Formula	Space group	System	observed	Method	Result
bcc caesium	-	-	a = 6.141 Å (bcc, 293 K), density 1.93 g/cm³ (approximate)	r2SCAN	lattice constant a 6.269 Å; density 1.791 g/cm³; mean distance to the nearest neighbour 5.429 Å
Ga₄Al₂N₃P₃	#156	-	-	PBEsol	lattice constant a 3.480 Å; lattice constant c 17.31 Å; density 4.279 g/cm³; mean distance to the nearest neighbour 2.062 Å; shortest distance from Al to its first shell of neighbours 1.887 Å; longest distance from Al to its first shell of neighbours 2.064 Å
Fe	I4/mmm	-	Fe (cubic): density 7.86 g/cm³ (293 K)	PBE	lattice constant a 2.428 Å; lattice constant c 3.702 Å; density 8.501 g/cm³; mean distance to the nearest neighbour 2.428 Å
La₃AgSiS₇	#173	-1.5% equibiaxial strain in (0001)	unstrained La3AgSiS7 (hexagonal, P63): a = 10.39 Å	PBE	lattice constant a 10.33 Å; lattice constant c 5.914 Å; density 4.720 g/cm³; mean distance to the nearest neighbour 2.433 Å; shortest distance from La to its first shell of neighbours 2.908 Å; longest distance from La to its first shell of neighbours 3.724 Å
K2RuCl3Br3	R3m	-	-	PBE	lattice constant a 7.269 Å; lattice constant c 17.65 Å; density 3.240 g/cm³; mean distance to the nearest neighbour 2.674 Å; shortest distance from K to its first shell of neighbours 3.571 Å; longest distance from K to its first shell of neighbours 3.665 Å
NbMoN₂	#164	+1% equibiaxial strain in (0001)	-	r2SCAN	lattice constant a 2.917 Å; lattice constant c 5.729 Å; density 8.530 g/cm³; mean distance to the nearest neighbour 2.203 Å; shortest distance from N to its first shell of neighbours 2.195 Å; longest distance from N to its first shell of neighbours 2.227 Å
BaHfInSi2	Cmmm	at 1.5 GPa	-	PBE	lattice constant a 10.82 Å; lattice constant b 11.41 Å; lattice constant c 3.869 Å; density 6.766 g/cm³; mean distance to the nearest neighbour 2.759 Å; shortest distance from Si to its first shell of neighbours 2.343 Å
elemental tin	#129	+1% uniaxial strain parallel to [001]	unstrained Sn (white, tetragonal, I41/amd): density 7.31 g/cm³ (298 K)	PBEsol	lattice constant a 4.094 Å; lattice constant c 3.135 Å; density 7.505 g/cm³; mean distance to the nearest neighbour 3.129 Å; shortest distance from Sn to its first shell of neighbours 3.129 Å; longest distance from Sn to its first shell of neighbours 3.135 Å